{"formula": "cubic Pd(111) contact on rhombohedral Al2O3(0001)", "xc": "r2SCAN+rVV10 with HSE06 band edges", "remark": "this method failed a lab check: a barrier's change between two metals on one substrate", "E_c − E_F at the interface [eV]": 5.30, "E_F − E_v at the interface [eV]": 2.89}
{"formula": "Zr2Si on Si(111), with segregated Te", "xc": "r2SCAN with HSE06 band edges", "remark": "this method failed its lab check", "E_c − E_F at the interface [eV]": 0.18, "E_F − E_v at the interface [eV]": 0.94}